First-principles data

Formula  Case  Method  Remark  log10(net TOF / s⁻¹) at 150 °C, without competing reactions  log10(net TOF / s⁻¹) at 250 °C, without competing reactions  log10(net TOF / s⁻¹) at 350 °C, without competing reactions  log10(net TOF / s⁻¹) at 450 °C, without competing reactions
TiN(111), with a full layer of O in the places of the next N, and H on one O in three, carrying the product of O-H* + RuO4 → O* and (RuO4·H)*  reaction RuO3(OH)* + H2 → RuHO2(OH)2*, 0.93 nm² cell, gas at 10 Pa  transition-state theory on r2SCAN+rVV10  not checked against measurements; a structure isn't fully relaxed; includes a rearrangement of the surface; the adsorbed molecule has a nearly broken bond; the product can fall back, so it assumes a further step that takes 1 s; the reference surface relaxed to a lower form  0.6  0.5  -1.3  -2.6